SrCa<sub>3</sub>Hf<sub>4</sub>O<sub>12</sub> (strontium calcium hafnium oxide) (space group R3c), neutral oxygen vacancy; r2SCAN; ΔM<sub>tot</sub> per vacancy 0.00 μ_B
ordered Ta<sub>0.8</sub>Nb<sub>0.2</sub>C (space group I4/m); r2SCAN; ρ 13.07 g cm⁻³; ΔE vs. competing phases 7 meV/atom; cohesive energy of the solid 8.31 eV atom⁻¹; total DOS at the Fermi energy 0.31 per eV per atom
CuZnTe<sub>2</sub> (copper zinc telluride) (space group R3m), slab: large; r2SCAN (remark: +0.50 eV on another face); E<sub>ads</sub>(H) − E<sub>ads</sub>(CO) (r²SCAN) 0.87 eV
CaMgCl4 (space group I41/a), (112) surface; r2SCAN+rVV10; specific surface energy 0.38 J m⁻²
Ti<sub>2</sub>TaO<sub>2</sub>N (space group P3<sub>1</sub>21), (01-13) slab; r2SCAN; specific surface energy 2.06 J m⁻²
Na<sub>2</sub>GaAlO<sub>4</sub> (sodium gallium aluminum oxide) (space group P2/m), neutral gallium vacancy, Ga-rich; r2SCAN; formation energy E<sub>f</sub> 9.55 eV
CoB (space group Cmcm), (010) surface, slab: large; r2SCAN; E<sub>ad</sub> of F using r²SCAN -0.12 eV
Ti<sub>2</sub>SnO<sub>5</sub> (titanium tin oxide) (space group Cmcm); HSE06; computed energy band gap 2.38 eV
intermetallic LaY<sub>2</sub>Pt<sub>9</sub> (space group R-3m), (10-11) slab; r2SCAN; specific surface energy 1.67 J m⁻²
Sr<sub>2</sub>Sc<sub>7</sub>Hf<sub>2</sub>In<sub>3</sub>C<sub>3</sub>O<sub>2</sub> (space group P4mm); PBEsol; enthalpy of formation -1.14 eV atom⁻¹
Hf8Ga3Ge11BiTe (space group Amm2); r2SCAN; average volume per atom 18.6 A^3/atom
Ta<sub>2</sub>V<sub>4</sub>O<sub>13</sub> (tantalum vanadium oxide) (space group C2/m); r2SCAN; net magnetic moment μ 0.21 μ_B/atom